DFT results

SiF₂ adsorbed on silanol-terminated α-cristobalite SiO₂(101), 4.9 single (non-geminal) silanols per nm², coverage 0.61 per nm², reacted: SiOHF2 (with OH from the surface, on Si) by rev-vdW-DF2//r2SCAN+rVV10 (remark: the same calculation in r2SCAN+rVV10 missed its lab check; other products may be lower) → reactive adsorption energy from the gas (negative if exothermic) -1.52 eV
amorphous Si₃₆N₂₂C₂₈H₅₄ (SiCN:H, [H] = 39 at.%), reaction Si-C + CH3OH → Si-OCH3 + H-C of one molecule with one Si-C bond, scissile bond of 1.92 Å chosen to give a low-energy transition structure, attacked Si center bearing 2 N and 2 C, departing C bearing 1 H and 3 Si, angled 93°, 102° and 146° from that bond by rev-vdW-DF2 on r2SCAN+rVV10 geometries (remark: not checked against measurements; the glass is a bond-switching model) → pre-reaction complex (PRC) formation energy from the free gas molecule and the empty glass host -0.58 eV
GaN (gallium nitride), As replacing Ga (AsGa), charge +2, atom: N with 1 As at 1.83 Å and 3 Ga at 2.04 to 2.05 Å, 1.8 Å from the defect by HSE06 ΔSCF on r2SCAN geometries (remark: such values missed their lab check) → N 1s core-level shift relative to the perfect crystal 1.91 eV
InAs (indium arsenide) in F4̄3m, (110) antiphase boundary, after in-plane translation away from the ideal configuration, under 2% in-plane biaxial compression by HSE06 on r2SCAN geometries (remark: not checked against measurements) → fault energy per unit area 463 mJ/m²
the asymmetric 33.3° tilt grain boundary about [111], (-1 7 -6)/(-2 3 -1) in fcc Ir by r2SCAN + Landauer transport (remark: this method missed its lab check; may not be converged) → area-specific resistance 0.721 fΩ m², mean reflection coefficient for electrons arriving from the (1̄ 7 6̄) grain 59.0 %, mean reflection coefficient for electrons arriving from the (2̄ 3 1̄) grain 59.3 %, Landauer conductance per unit area 0.8201 ×10¹⁵ S/m²
a-Si₃N₄ with 4.3 NH₂/nm² and 4.3 NH/nm², reaction N-H* + SiMe3Cl → N-SiMe3* + HCl (SiMe3Cl = chlorotrimethylsilane), at a gas pressure of 10 Pa, in a 1.16 nm² simulation cell by transition-state theory on ωB97M-V//r2SCAN+rVV10 (remark: r2SCAN+rVV10 missed its lab check on sticking probabilities; its edge-sharing tetrahedra may be unusually reactive; one patch of a glass that a learned potential made; the adsorbed by-product has given its proton to another atom; the slab has a lower form) → log k_b (base 10, backward reaction, s⁻¹) at 250 °C 1.0
Mo(NH₃) + CO dissociation channel of the isolated Mo(CO)(NH₃) molecule by ωB97M-V//ωB97X-D3(BJ) (remark: not checked against measurements; a ground state's spin is unsure) → energy required to break the bond at T = 0 K 1.19 eV
otherwise Cl-terminated Si(001)-(2×1), reaction AlCl3(g) → AlCl2* + Cl* (dissociative adsorption) at the two atoms of one dimer (bare Si and bare Si), lateral cell size 2.36 nm² by RPBE//r2SCAN+rVV10 (remark: r2SCAN+rVV10 missed its lab check on barriers) → transition-state energy above the adsorbed reactants 0.05 eV, barrier height measured from the separated reactants -0.77 eV, activation barrier for the reverse reaction 0.11 eV
gaseous Zn(NHMe)2, name: bis(methylamido)zinc by ωB97M-V//ωB97X-D3(BJ) (remark: the ion is at best metastable) → Zn 4s character of the excess-electron orbital in the relaxed anion 44 %, N 2p character of the excess-electron orbital in the relaxed anion 12 %, N 2s character of the excess-electron orbital in the relaxed anion 6 %, excess-electron MO fraction outside the free atoms' occupied AO shells (optimized anion) 34 %, RMS radius of the excess-electron orbital in the relaxed anion 2.4 Å
polar orthorhombic (Pca21) Hf₀.₂₅Zr₀.₇₅O₂ with Y on 12.5% of the cation sites and compensating vacancies on 3.12% of the O sites, cell and ions relaxed to zero stress, single Zr₂₁Hf₇Y₄O₆₂ SQS cell, single-domain state, 1 along the long axis, 3 along P measured from the fluorite phase by r2SCAN+rVV10 (remark: a more distorted form of the stress-free polar phase is lower) → frozen-ion piezoelectric stress coefficient e33 0.50 C/m2, e33 − e33^(0), with e33^(0) the clamped-ion term -1.42 C/m2, elastic stiffness coefficient C33, clamped-ion contribution 416 GPa
one He atom on free-standing graphene with a divacancy by rev-vdW-DF2 on r2SCAN+rVV10 geometries (remark: r2SCAN+rVV10 missed its lab check on the few such cases measured) → E_ads (physisorption, negative = bound) -0.022 eV
amorphous InGaO_x (In/Ga = 1/1), In atom (bonded to 7 O; 3.89 Å from the defect) at interstitial H (charge -1; as H on metal; nearest metals Ga at 1.7 Å, In at 2.0 Å, In at 2.7 Å, Ga at 3.0 Å and In at 3.6 Å) by LAK on r2SCAN geometries (remark: such values missed their lab check, which had only other elements; a learned potential made the glass; usually not the lowest form at this charge) → ¹¹⁵In quadrupole coupling C_Q (eQV_zz/h) -347 MHz
Fe–Lu pair (neutral atoms, isolated), different orbitals for different spins, lowest state found by scalar-relativistic PBE0 (remark: unlike r2SCAN's) → net number of unpaired spins at a separation of 2 Å 3
Ta_Hf point defect in suspended monolayer 1T-HfSe₂ by r2SCAN+rVV10 with spin–orbit coupling (remark: such values missed their lab check) → transition level ε(0/+) measured from the VBM 0.37 eV, transition level ε(0/+) measured down from the CBM 0.42 eV, CTL (+1/0) w.r.t. vacuum -5.35 eV, transition level ε(-/0) measured from the VBM 0.77 eV, transition level ε(-/0) measured down from the CBM 0.01 eV, CTL (0/-1) w.r.t. vacuum -4.94 eV
CH₃N(CH₃)CH₂C(CH₂)O* + O* -> CH₃N(CH₃)CHC(CH₂)O* + OH* on Cu (111) by RPBE//rev-vdW-DF2 (remark: not checked against measurements) → ΔE_r (each adsorbed species calculated separately) -0.29 eV
interstitial H at the interfaces of Si₃N₄ on both polar surfaces of GaN, 5.4 Å into the GaN from interface 2, the N face, (000-1), of GaN against Si3N4, bonded to 1 Ga + 1 N at charge +1, bonded to 3 Ga at charge -1 by HSE (remark: one site in one model; this method missed its lab check; includes rebonding) → mass-weighted structural difference between the equilibrium geometries in charge states +1 and -1 7.4 amu^½ Å
Co₂B (dicobalt boride) in I4/mcm by optB88-vdW//rev-vdW-DF2 (remark: not checked against measurements) → heat of formation -0.20 eV atom⁻¹
gas-phase dissociative ionization e⁻ + RhMeF → RhF⁺ + CH3 + 2 e⁻ by CCSD(T)//ωB97X-D3(BJ) (remark: not checked against measurements) → minimum energy thermochemically required for the reaction at 0 K 11.36 eV
monoclinic HfO2 in P21/c, Se on O's site, in its lowest form at each charge by r²SCAN (remark: not checked against measurements) → ΔV_rel (q = +2, E_F = E_V) 9.3 Å³, V_rel (q = +2, E_F = CBM) 11.0 Å³, linear strain dependence of the formation energy under in-plane biaxial tension on (001), defect charge +2, Fermi level pinned at the valence band edge -254 meV/%, strain derivative of the defect formation energy under uniaxial tension along [100], charge state +2, Fermi level at the VBM -37 meV/%
amorphous hydrogenated silicon nitride (SiN:H) with 20 atomic percent hydrogen (simulation cell Si₄₄N₆₂H₂₆), one Kr atom by transition-state theory on r2SCAN on r2SCAN+rVV10 geometries (remark: not checked against measurements; the glass is a bond-switching model; uncertain by an order of magnitude or more; a real film may be far more permeable) → log10 permeability in mol/(m s Pa) at 25 °C (dilute-gas limit, median of 5 cells) -92.6, log10 permeability in mol/(m s Pa) at 200 °C (dilute-gas limit, median of 5 cells) -63.8, log10 permeability in mol/(m s Pa) at 400 °C (dilute-gas limit, median of 5 cells) -49.2
RuAl (ruthenium aluminide) in Pm3̄m, ledge along [001] on the (110)-oriented surface, stepped (320) surface, terraces 10.5 Å across, non-reconstructed one-layer step, edge termination of second-lowest PBEsol formation energy with chemical potentials halfway between their limits, most undercoordinated atom Ru (8 neighbors), depleted in Al by 0.5 atoms per repeat length relative to bulk and terraces by r2SCAN+rVV10 on rescaled PBEsol geometries (remark: this method missed its lab check; run without spin, though a magnetic state lies lower; the unreconstructed terrace may be unstable against steps) → step energy per repeat unit at the midpoint of the pure-element chemical potential limits 1300 meV, step energy per unit length at chemical potentials midway between the pure-element limits 436.0 meV/Å, step formation energy per period in the Ru-rich limit (μ_Ru of pure Ru) 949 meV, step formation energy per period in the Al-rich limit (μ_Al of pure Al) 1650 meV
HF adsorption on clean P6_3mc ZnO(101̄0), coverage 0.75 per nm², reacted: split into F (on Zn) and H (on O), 1 F-H bond opened by r2SCAN+rVV10 → shortest interfacial F-Zn bond, adsorbate F to substrate Zn 1.94 Å, shortest interfacial H-O bond, adsorbate H to substrate O 0.96 Å
low-density a-InGaZnO₄ model with ρ = 4.75 g·cm⁻³, Zn atom (neighbours O at 1.93, 1.98, 2.04 and 2.09 Å; nearest metal Ga at 2.99 Å; 2.55 Å from the defect) at interstitial H (charge +1; as a hydroxyl; nearest metals Zn at 2.4 Å, In at 2.5 Å, Zn at 2.6 Å, Ga at 3.3 Å and Ga at 3.7 Å) by LAK on r2SCAN geometries (remark: such values missed their lab check; a learned potential made the glass) → electric quadrupole interaction constant C_Q(⁶⁷Zn) -14.9 MHz, EFG asymmetry parameter η 0.31
dissociative splitting of P2(ads) to 2 P(ads) over Si-terminated CoSi₂ (111) by harmonic transition-state theory on rev-vdW-DF2 (remark: this method missed its lab check on barriers; the saddle has no imaginary mode on a rigid slab) → log10(k_f/s⁻¹) at 200 °C 8.7, log10(k_f/s⁻¹) at 300 °C 9.4, log10(k_f/s⁻¹) at 400 °C 9.9, log10(k_rev/s⁻¹) at 300 °C, per site at unit coverages 11.9